DFT results

Calculations on Ba5O4 (I4/m) with DFT-HSE06 yield a calculated band gap of 0.00 eV.